Simulation summary

compound, functional, remark, result
single-layer SnO on a PtTe2 electrode, r2SCAN+rVV10, -, unrelaxed work of separation W_sep 0.232 J/m2; out-of-plane spacing between the 2D layer and the electrode 3.618 Å; work function Φ of the contact 4.412 eV; VL shift on addition of the two-dimensional layer -0.228 eV
single-layer MoSe2 on a Ti (10-11) electrode, r2SCAN+rVV10, the sheet didn't stay whole, unrelaxed work of separation W_sep 2.754 J/m2; out-of-plane spacing between the 2D layer and the electrode 1.832 Å; work function Φ of the contact 4.127 eV; VL shift on addition of the two-dimensional layer 0.535 eV
monolayer Bi2Se3 on Cu3Au(111), r2SCAN+rVV10, -, unrelaxed work of separation W_sep 0.983 J/m2; out-of-plane spacing between the 2D layer and the electrode 2.293 Å; work function Φ of the contact 4.772 eV; VL shift on addition of the two-dimensional layer -0.132 eV
monolayer MoTe2 on Au(111), r2SCAN+rVV10, -, unrelaxed work of separation W_sep 0.784 J/m2; out-of-plane spacing between the 2D layer and the electrode 2.84 Å; work function Φ of the contact 5.154 eV; VL shift on addition of the two-dimensional layer -0.856 eV
single-layer GaS on an Os (10-10) electrode, r2SCAN+rVV10, the sheet didn't stay whole, unrelaxed work of separation W_sep 1.687 J/m2; out-of-plane spacing between the 2D layer and the electrode 2.124 Å; work function Φ of the contact 5.132 eV; VL shift on addition of the two-dimensional layer -0.619 eV
single-layer WSi2N4 on a TiN (110) electrode, r2SCAN+rVV10, -, unrelaxed work of separation W_sep 0.671 J/m2; out-of-plane spacing between the 2D layer and the electrode 2.684 Å; work function Φ of the contact 3.075 eV; VL shift on addition of the two-dimensional layer -0.164 eV
single-layer InSe on a Co (0001) electrode, r2SCAN+rVV10, -, unrelaxed work of separation W_sep 0.923 J/m2; out-of-plane spacing between the 2D layer and the electrode 2.327 Å; work function Φ of the contact 5.181 eV; VL shift on addition of the two-dimensional layer -0.755 eV
single-layer GaTe on a NbC (100) electrode, r2SCAN+rVV10, -, unrelaxed work of separation W_sep 0.491 J/m2; out-of-plane spacing between the 2D layer and the electrode 3.242 Å; work function Φ of the contact 3.668 eV; VL shift on addition of the two-dimensional layer 0.184 eV
single-layer GaTe on a Bi (01-12) electrode, r2SCAN+rVV10, -, unrelaxed work of separation W_sep 0.282 J/m2; work function Φ of the contact 4.103 eV; VL shift on addition of the two-dimensional layer -0.076 eV
monolayer PdS2 on TiN(100), r2SCAN+rVV10, -, unrelaxed work of separation W_sep 1.117 J/m2; out-of-plane spacing between the 2D layer and the electrode 2.66 Å; work function Φ of the contact 2.873 eV; VL shift on addition of the two-dimensional layer 1.523 eV
monolayer ZrS3 on HfN(100), r2SCAN+rVV10, the sheet didn't stay whole, unrelaxed work of separation W_sep 4.634 J/m2; out-of-plane spacing between the 2D layer and the electrode 2.515 Å; work function Φ of the contact 2.309 eV; VL shift on addition of the two-dimensional layer 2.486 eV
monolayer TiS3 on Pt(111), r2SCAN+rVV10, -, unrelaxed work of separation W_sep 1.418 J/m2; out-of-plane spacing between the 2D layer and the electrode 2.295 Å; work function Φ of the contact 5.800 eV; VL shift on addition of the two-dimensional layer -0.858 eV
single-layer PbI2 on a NiSi2 (111) electrode, r2SCAN+rVV10, -, unrelaxed work of separation W_sep 0.238 J/m2; out-of-plane spacing between the 2D layer and the electrode 3.408 Å; work function Φ of the contact 4.616 eV; VL shift on addition of the two-dimensional layer -0.244 eV
single-layer phosphorene on a Pt (111) electrode, r2SCAN+rVV10, -, unrelaxed work of separation W_sep 3.177 J/m2; out-of-plane spacing between the 2D layer and the electrode 2.036 Å; work function Φ of the contact 5.847 eV; VL shift on addition of the two-dimensional layer -1.353 eV
single-layer WSSe (S side down) on a TaS2 electrode, r2SCAN+rVV10, -, unrelaxed work of separation W_sep 0.323 J/m2; out-of-plane spacing between the 2D layer and the electrode 3.218 Å; work function Φ of the contact 6.134 eV; VL shift on addition of the two-dimensional layer -1.015 eV
single-layer HfSe2 on an Au (111) electrode, r2SCAN+rVV10, -, unrelaxed work of separation W_sep 0.556 J/m2; out-of-plane spacing between the 2D layer and the electrode 2.885 Å; work function Φ of the contact 5.322 eV; VL shift on addition of the two-dimensional layer -0.376 eV